When an H atom (of a hydroxyl; nearest O at 0.993 and 1.67 Å; its O has Ga at 1.86 Å (which has 4 O), Zn at 1.95 Å (2 O)) at interstitial H (charge -1; as a hydroxyl; nearest metals Ga at 2.4 Å, Zn at 2.5 Å, Ga at 2.5 Å, Zn at 2.7 Å and Zn at 2.8 Å) in a-InGaZnO4 obtained at a quenching rate of 3 K ps⁻¹ is calculated with LAK on r2SCAN geometries (remark: such values missed their lab check, which had only other elements; a learned potential made the glass; it may ionize in a larger cell; metals trap two of the electrons, and in HSE06 such forms are almost never as stable as charge +1; includes a lasting rearrangement of the glass), the quadrupole coupling C_Q of ²H is 0.204 MHz and the field-gradient asymmetry η is 0.08.